At the DFT (r2SCAN) level, a Cd$_2$CuGaS$_4$(010) slab (Cm, no. 8) (9.7 Å thick film) shows a mean distance to the nearest neighbour of 2.311 Å, a distance between the film's outermost nuclei of 8.734 Å and a shortest distance between two atoms of 2.197 Å.
According to HISS, an O$_5$Sc$_2$Sr$_2$(010) slab (C2/m, no. 12) (6.2 Å thick film) has a calculated band gap of 4.56 eV.
According to PET-OMat-S (machine-learned potential), Ag$_3$AsCsPRb$_2$ (R3m, no. 160) has a formation energy of -0.35 eV/atom.
According to DFT (r2SCAN), a copper atom occupying a scandium lattice site in wolframite-type scandium tantalate (P2/c, no. 13) (1 of 4 replaced) has a net spin moment of the cell of 2 μB and a largest spin moment on one atom of 1.042 μB.
At the PBEsol+SOC level, CeCo2Ge2 (I4/mmm) shows a net magnetic moment of 0.15 μB/atom.
According to PBEsol+DMFT, Ir substituting for Co (next to 9 Co and 3 Mo) in MoCo5 (P-62m) (1 in 30) has a largest lasting moment of a d shell in the paramagnet of 0.465 μB and a largest instantaneous moment of a d shell of 1.780 μB.
At the DFT (PBEsol) level, an iron atom occupying a nickel lattice site in L21 AlNi$_2$V (1 of 16 replaced) shows a substitution energy of 0.05 eV.
According to DFT-LDA, the (100) surface of Cd4ZnS4Te (Imm2) (8.3 Å film) (remark: doubtful: it includes the strain energy of another functional's geometry) has a surface energy of 0.45 J/m2.
According to DFT (PBEsol), a (11$\bar{2}$0) slab of cesium strontium bromide (CsSrBr$_3$) (R3c, no. 161) (4.2 Å thick film) has a mean distance to the nearest neighbour of 3.031 Å, a distance between the film's outermost nuclei of 2.716 Å and a shortest distance between two atoms of 2.878 Å.
At the DFT-LDA level, a selenium atom occupying a tellurium lattice site (6-fold site) in Bi2Te3-type diindium tritelluride (1 of 21 replaced) shows a density of states within about 0.4 eV of the Fermi level of 0.386 states/eV per atom.
At the DFT (PBEsol) level, a neutral sulfur vacancy in lenaite (silver iron sulfide) (40-atom simulation cell, with respect to the elemental phases) shows a formation energy of 2.48 eV.
At the PET-OMAD-S (machine-learned potential) level, a phosphorus atom occupying a carbon lattice site (next to 3 Si and 1 W) in C$_6$Si$_5$W (P2, no. 3) (1 of 12 replaced) shows a substitution energy of 1.06 eV.